Calculated properties

With DFT (r2SCAN), we obtain for P-site Br (Br$_\text{P}$) in ordered Ga$_{0.75}$Al$_{0.25}$P in P$\bar{4}$3m, no. 215 (atomically ordered alloy) a unpaired electrons (charge +2) of 0.0, a unpaired electrons (charge +1) of 1, a unpaired electrons (charge 0) of 0.0 and a local moment on the Br atom (charge +1, in its PAW sphere) of 0.01 μB.

Calculations on interstitial Fe in In3AlAs4 in P-43m (an ordered alloy) with r2SCAN+rVV10 (remark: a lower state may be missing) yield a unpaired electrons (charge +2) of 4, a unpaired electrons (charge +1) of 3, a local moment on the Fe atom (charge +2, in its PAW sphere) of 3.22 μB and a local moment on the Fe atom (charge +1, in its PAW sphere) of 2.76 μB.

Calculations on the Si interstitial (Si$_\text{i}$) in ordered ZnSe$_{0.25}$S$_{0.75}$ in P$\bar{4}$3m, no. 215 (atomically ordered alloy) with DFT (r2SCAN) (remark: the spin is unsure; a lower state may be missing) yield a unpaired electrons (charge +2) of 0.0, a unpaired electrons (charge +1) of 1, a unpaired electrons (charge 0) of 0.0, a unpaired electrons (charge -1) of 1, a unpaired electrons (charge -2) of 0.0 and a local moment on the Si atom (charge +1, in its PAW sphere) of 0.15 μB.

With DFT (r2SCAN), we obtain for interstitial Pt in HfZrO4 in P21 (an ordered alloy) (remark: the spin is unsure; a lower state may be missing; the guest may have taken a host atom's site) a unpaired electrons (charge -2) of 0.0, a unpaired electrons (charge -3) of 1 and a local moment on the Pt atom (charge -3, in its PAW sphere) of 0.12 μB.

Calculations on Zn-site Pt (Pt$_\text{Zn}$) in cubic ZnS with DFT (r2SCAN) (remark: the spin is unsure) yield a unpaired electrons (charge 0) of 2, a unpaired electrons (charge -1) of 1, a unpaired electrons (charge -2) of 0.0, a local moment on the Pt atom (charge 0, in its PAW sphere) of 0.97 μB and a local moment on the Pt atom (charge -1, in its PAW sphere) of 0.53 μB.

Calculations on Fe on Ti's site in rutile TiO2 in P42/mnm with DFT (r2SCAN) yield a unpaired electrons (charge +3) of 3, a unpaired electrons (charge +1) of 3, a unpaired electrons (charge 0) of 4, a unpaired electrons (charge -1) of 5, a unpaired electrons (charge -2) of 4 and a local moment on the Fe atom (charge +3, in its PAW sphere) of 2.44 μB.

Calculations on the Pt interstitial (Pt$_\text{i}$) in orthorhombic ZrPbO$_{3}$ with DFT (r2SCAN) (remark: a lower state may be missing; the spin is unsure) yield a unpaired electrons (charge +4) of 0.0, a unpaired electrons (charge +3) of 1, a unpaired electrons (charge +2) of 0.0, a unpaired electrons (charge 0) of 0.0, a unpaired electrons (charge -2) of 0.0 and a unpaired electrons (charge -4) of 0.0.

With DFT (r2SCAN), we obtain for the Ag interstitial (Ag$_\text{i}$) in argutite (GeO$_{2}$) (remark: the spin is unsure; a lower state may be missing) a unpaired electrons (charge +3) of 0.0, a unpaired electrons (charge +2) of 1, a unpaired electrons (charge +1) of 0.0 and a local moment on the Ag atom (charge +2, in its PAW sphere) of 0.43 μB.

Calculations on Al-site Ti (Ti$_\text{Al}$) in ordered AlSb$_{0.5}$As$_{0.5}$ in P$\bar{4}$m2, no. 115 (atomically ordered alloy) with r2SCAN+rVV10 (remark: the spin is unsure) yield a unpaired electrons (charge +1) of 0.0, a unpaired electrons (charge 0) of 1, a unpaired electrons (charge -1) of 2, a local moment on the Ti atom (charge 0, in its PAW sphere) of 0.89 μB and a local moment on the Ti atom (charge -1, in its PAW sphere) of 1.50 μB.

Calculations on Pd on Y's site in YAl3N4 in Cm (an ordered alloy) with DFT (r2SCAN) (remark: the spin is unsure) yield a unpaired electrons (charge +3) of 0.0, a unpaired electrons (charge +2) of 1, a unpaired electrons (charge -1) of 2, a unpaired electrons (charge -2) of 1, a unpaired electrons (charge -3) of 0.0 and a local moment on the Pd atom (charge +2, in its PAW sphere) of 0.30 μB.

With DFT (r2SCAN), we obtain for Al-site Sc (Sc$_\text{Al}$) in α-AlF$_{3}$ a unpaired electrons (charge 0) of 0.0, a unpaired electrons (charge -1) of 1 and a local moment on the Sc atom (charge -1, in its PAW sphere) of 0.80 μB.

Calculations on Rh on Mg's site in MgZnO2 in Pmc21 (an ordered alloy) with DFT (r2SCAN) (remark: the spin is unsure) yield a unpaired electrons (charge +3) of 0.0, a unpaired electrons (charge +2) of 1, a unpaired electrons (charge 0) of 3, a local moment on the Rh atom (charge +2, in its PAW sphere) of 0.62 μB and a local moment on the Rh atom (charge 0, in its PAW sphere) of 2.26 μB.